With r2SCAN ΔSCF on r2SCAN+rVV10 geometries, we obtain for an N atom (bonded to 2 C and Ta, and to Ti of the surface; one of 2 alike) of intact adsorbed Ta(NtBu)(NEt2)3 on bare TiSi2 (001) substrate (C54 phase) (surface coverage 0.64 nm⁻²) (remark: its lab check passed, but had no case like this; the thin slab distorts; the surface is metastable, as it has a lower form; partly dissociated, with a bond stretched by over 18%; at best metastable, as a reacted form is lower; a bond of the surface opens) a core-level N 1s binding energy (from the Fermi level, calibrated to one measured line) of 398.15 eV. Calculations on an N atom (bonded to 3 C and Al) of intact adsorbed AlH3(NMe3) on pristine Cu(111) (surface coverage 1.14 nm⁻²) with PBEsol ΔSCF on r2SCAN+rVV10 geometries (remark: its lab check passed, but had no case like this; at best metastable, as a reacted form is lower; the hole is probably overscreened in this small cell) yield a core-level N 1s binding energy (from the Fermi level, calibrated to one measured line) of 401.46 eV. Calculations on an N atom (in NH; bonded to H, and to C and Si of the surface; accepting an H bond from O, donating an H bond to O) of reacted NH (turned into CH4N (with CH3 from the slab, on Si)) on trimethylsilylated α-cristobalite SiO2(101) (2.4 OSiMe3/nm², 2.4 OH/nm²) (surface coverage 0.61 nm⁻²) with PBEsol ΔSCF on r2SCAN+rVV10 geometries (remark: its lab check passed, but had no case like this; one of several forms of this termination; other products may be lower) yield a core-level N 1s binding energy (from the vacuum level of the adsorbate-free surface, calibrated to one measured line) of 403.59 eV. Calculations on an N atom (bonded to 2 C and Al, and to Si of the surface; one of 2 alike) of intact adsorbed Al(NMe2)3 on bare CoSi2(111), ending in a Si-Co-Si trilayer (coverage 0.91 per nm²) with r2SCAN ΔSCF on r2SCAN+rVV10 geometries (remark: its lab check passed, but had no case like this) yield a core-level N 1s binding energy (from the Fermi level, calibrated to one measured line) of 398.97 eV. Calculations on an N atom (bonded to 2 C, and to Ga of the surface) of intact adsorbed pyridine on bare GaN(10-10) surface (surface coverage 1.01 nm⁻²) with HSE06 ΔSCF on r2SCAN+rVV10 geometries (remark: its lab check passed, but had no case like this; less sure, as electrons probably drifted into a level that the hole pulls down) yield a core-level N 1s binding energy (from the vacuum level of the adsorbate-free surface, calibrated to one measured line) of 405.59 eV and a core-level N 1s binding-energy shift (relative to the substrate's own line) of 3.80 eV. With HSE06 ΔSCF on r2SCAN+rVV10 geometries, we obtain for an N atom (in C5H16NSi2; bonded to H and 2 Si, and to Si of the surface; donating an H bond to N) of reacted SiMe3(NHSiMe3) (split into C5H16NSi2 (on N and Si) and CH3 (on Si)) on bare β-Si3N4(0001) (coverage 0.67 per nm²) (remark: its lab check passed, but had no case like this; the surface is metastable, as it has a lower form; other products may be lower) a core-level N 1s binding energy (from the vacuum level of the adsorbate-free surface, calibrated to one measured line) of 404.58 eV and a core-level N 1s binding-energy shift (relative to the substrate's own line) of 1.92 eV. Calculations on an N atom (in C8H20N2OTa; bonded to C and Ta; accepting an H bond from O) of the adsorbed product of the step O-Ta(NtBu)(NEt2)2* + H2O → O-Ta(NtBu)(NEt2)(OH)* + HNEt2 (earlier: Ta(NtBu)(NEt2)3 binds at O-H and loses NEt2 as HNEt2) on hydroxylated hexagonal La2O3(0001) (10.0 OH/nm²) (surface coverage 0.83 nm⁻²) with HSE06 ΔSCF on r2SCAN+rVV10 geometries (remark: its lab check passed, but had no case like this; one of several forms of this termination; the surface is metastable, as it has a lower form; the product may have lower forms; a little less sure, as it converged slowly) yield a core-level N 1s binding energy (from the vacuum level of the adsorbate-free surface, calibrated to one measured line) of 399.92 eV. Calculations on an N atom (in C6H17HfN3; bonded to 2 C and Hf) of the adsorbed product of the step O-Hf(NMe2)3* + O → O-Hf(NMe2)2(NMeCH2)* + OH (earlier: Hf(NMe2)4 binds at O-H and loses NMe2 as HNMe2) on hydroxylated monoclinic HfO2(-111), with 2.3 terminal OH and 2.3 bridging OH per nm² (coverage 0.76 per nm²) with r2SCAN ΔSCF on r2SCAN+rVV10 geometries (remark: its lab check passed, but had no case like this; the product may have lower forms) yield a core-level N 1s binding energy (from the vacuum level of the adsorbate-free surface, calibrated to one measured line) of 402.69 eV. Calculations on an N atom (in C4H13N2Si; bonded to 2 C and Si; one of 2 alike) of the adsorbed product of the step O-H* + SiH(NMe2)3 → O-SiH(NMe2)2* + HNMe2 on ZnO(0001) (wurtzite, hydroxylated, 5.6 bridging OH/nm²) (surface coverage 0.92 nm⁻²) with r2SCAN ΔSCF on r2SCAN+rVV10 geometries (remark: its lab check passed, but had no case like this; the slab has an unscreened polarization field; the slab's own field lowers the top's lines by roughly 0.2 eV against the substrate's; the product may have lower forms) yield a core-level N 1s binding energy (from the vacuum level of the adsorbate-free surface, calibrated to one measured line) of 402.29 eV. With HSE06 ΔSCF on r2SCAN+rVV10 geometries, we obtain for an N atom (in C4H12N2Si; bonded to 2 C and Si, and to Ga of the surface) of reacted SiH(NMe2)3 (split into C4H12N2Si (on Ga and O), H (on Ga) and C2H6N (on Ga)) on bare β-Ga2O3(010) (coverage 0.73 per nm²) (remark: its lab check passed, but had no case like this; the surface is metastable, as it has a lower form; other products may be lower) a core-level N 1s binding energy (from the vacuum level of the adsorbate-free surface, calibrated to one measured line) of 405.67 eV. Calculations on a surface N atom (bonded to 3 Al, and to Ti of the adsorbate; level with the adsorbate-free surface's top heavy atom) beside the adsorbed product of the step Ti(NMe2)4 → Ti(NMe2)3* + NMe2* on bare AlN(10-10) surface (surface coverage 1.08 nm⁻²) with PBEsol ΔSCF on r2SCAN+rVV10 geometries (remark: its lab check passed, but had no case like this; the product may have lower forms) yield a core-level N 1s binding energy (from the vacuum level of the adsorbate-free surface, calibrated to one measured line) of 401.12 eV and a core-level N 1s binding-energy shift (relative to the substrate's own line) of -0.24 eV. With RPBE ΔSCF on r2SCAN+rVV10 geometries, we obtain for an N atom (in a molecule with no bond to the surface; bonded to H, C and N) of intact adsorbed benzotriazole on ruthenium (0001) bearing a complete H adlayer in the fcc positions (surface coverage 0.99 nm⁻²) (remark: its lab check passed, but had no case like this; a charge-transfer final state, so the main line may lie higher) a core-level N 1s binding energy (from the Fermi level, calibrated to one measured line) of 400.61 eV. Calculations on an N atom (bonded to 2 C and Sn, and to Mg of the surface; one of 3 alike) of intact adsorbed Sn(NMe2)4 on bare MgO(100) (coverage 0.71 per nm²) with PBEsol ΔSCF on r2SCAN+rVV10 geometries (remark: its lab check passed, but had no case like this) yield a core-level N 1s binding energy (from the vacuum level of the adsorbate-free surface, calibrated to one measured line) of 402.90 eV. Calculations on an N atom (in C8H21N2Si; bonded to H, C and Si; donating an H bond to O) of reacted SiH2(NHtBu)2 (split into C8H21N2Si (on O) and H (on Mo)) on Mo(110), with half a layer of O in threefold hollows (2×1) (coverage 0.55 per nm²) with RPBE ΔSCF on r2SCAN+rVV10 geometries (remark: its lab check passed, but had no case like this; other products may be lower) yield a core-level N 1s binding energy (from the Fermi level, calibrated to one measured line) of 398.59 eV. Calculations on an N atom (bonded to 2 C and Si) of intact adsorbed SiH(NMe2)3 on clean Ge(100)-p(2×2) with buckled dimers (surface coverage 0.78 nm⁻²) with r2SCAN ΔSCF on r2SCAN+rVV10 geometries (remark: its lab check passed, but had no case like this) yield a core-level N 1s binding energy (from the vacuum level of the adsorbate-free surface, calibrated to one measured line) of 404.84 eV. With PBEsol ΔSCF on r2SCAN+rVV10 geometries, we obtain for an N atom (in NH2; bonded to 2 H, and to Ti of the surface) of the adsorbed product of the step NH3 → NH2* + H* (NH3 dissociates at a bond to H) on bare TiN(100) (coverage 0.86 per nm²) (remark: its lab check passed, but had no case like this; the program warned about the relaxation's electronic state; the product may have lower forms) a core-level N 1s binding energy (from the Fermi level, calibrated to one measured line) of 397.35 eV and a core-level N 1s binding-energy shift (relative to the substrate's own line) of -0.08 eV. Calculations on an N atom (bonded to 4 Ti at 2.05 to 2.12 Å and 1 Hf at 2.17 Å; 2.2 Å from the defect's centre; in the electrode's outer plane) at a Ti vacancy (in the electrode's outer plane) in a stack of TiN(001)/a-HfO2/TiN(001) MIM structure with LAK ΔSCF on r2SCAN geometries (remark: atoms' shifts narrowly missed their lab check; one small model of the interface; the stack has a lower, rebuilt form) yield a core-level N 1s binding energy (from the Fermi level, calibrated to one measured line) of 396.68 eV and a core-level N 1s binding-energy shift (relative to the mean line inside the electrode without the defect) of -0.38 eV. Calculations on an N atom (bonded to 2 C and Sn; N-C 1.45 Å, N-Sn 2.07 Å) of intact adsorbed Sn(NMe2)4 on TaN(100) (cubic, clean, distorted) (surface coverage 0.65 nm⁻²) with PBEsol ΔSCF on r2SCAN+rVV10 geometries (remark: its lab check passed, but had no case like this; the thin slab distorts; the surface is metastable, as it has a lower form; the slab is probably too thin, so it may be 0.4 eV off; at best metastable, as a reacted form is lower; the hole is probably overscreened in this small cell; a charge-transfer final state, so the main line may lie higher) yield a core-level N 1s binding energy (from the Fermi level, calibrated to one measured line) of 398.87 eV and a core-level N 1s binding-energy shift (relative to the substrate's own line) of 0.23 eV. Calculations on an N atom (bonded to 2 C and Sn; one of 2 alike) of intact adsorbed Sn(NMe2)4 on pristine W(110) (surface coverage 0.88 nm⁻²) with RPBE ΔSCF on r2SCAN+rVV10 geometries (remark: its lab check passed, but had no case like this; at best metastable, as a reacted form is lower) yield a core-level N 1s binding energy (from the Fermi level, calibrated to one measured line) of 397.58 eV. With RPBE ΔSCF on r2SCAN+rVV10 geometries, we obtain for an N atom (in H3N2; bonded to H and N, and to 2 Ni of the surface) of the adsorbed product of the step N2H4 → NHNH2* + H* (N2H4 dissociates at a bond to H) on bare Ni(111) (coverage 1.20 per nm²) (remark: the product may have lower forms) a core-level N 1s binding energy (from the Fermi level, calibrated to one measured line) of 398.96 eV. Calculations on an N atom (bonded to 2 C and Sn, and to Zr of the surface; one of 2 alike) of intact adsorbed Sn(NMe2)4 on clean (-111) face of ZrO2 in the monoclinic phase (surface coverage 0.75 nm⁻²) with HSE06 ΔSCF on r2SCAN+rVV10 geometries (remark: its lab check passed, but had no case like this) yield a core-level N 1s binding energy (from the vacuum level of the adsorbate-free surface, calibrated to one measured line) of 403.05 eV. With r2SCAN ΔSCF on r2SCAN+rVV10 geometries, we obtain for an N atom (in C7H12HfNO; bonded to 2 C and Hf; accepting an H bond from O) of the adsorbed product of the step O-Hf(C5H5)(NMe2)2* + H2O → O-Hf(C5H5)(NMe2)(OH)* + HNMe2 (earlier: HfCp(NMe2)3 binds at O-H and loses NMe2 as HNMe2) on a-Ta2O5 (4.7 OH/nm²) (surface coverage 0.79 nm⁻²) (remark: its lab check passed, but had no case like this; one small patch, and a learned potential made the glass; the surface is metastable, as it has a lower form; the product may have lower forms) a core-level N 1s binding energy (from the vacuum level of the adsorbate-free surface, calibrated to one measured line) of 402.81 eV. With PBEsol ΔSCF on r2SCAN+rVV10 geometries, we obtain for an N atom (in N2, which has no bond to the surface; bonded to N; one of 2 alike) of reacted N2O (split into N2 (with no bond to the surface) and O (on Al)) on pristine Al(111) (surface coverage 0.91 nm⁻²) (remark: its lab check passed, but had no case like this; other products may be lower; a charge-transfer final state, so the main line may lie higher) a core-level N 1s binding energy (from the Fermi level, calibrated to one measured line) of 400.49 eV. Calculations on an added N atom (bonded to 1 H at 1.01 Å and 3 Al at 1.81 to 1.94 Å; 0.8 Å into the amorphous Al2O3 from the interface) at an O vacancy with added NH (charge 0; 0.6 Å into the amorphous Al2O3 from the interface) in a stack of amorphous Al2O3 on amorphous InGa3Zn2O8 with r2SCAN ΔSCF on HSE06 geometries (remark: atoms' shifts narrowly missed their lab check; one small model of the interface; includes a wider rearrangement of the stack) yield a core-level N 1s binding energy (on a scale that puts the mean O 1s line of the amorphous Al2O3 at 531 eV, calibrated to one measured line of each element) of 397.24 eV.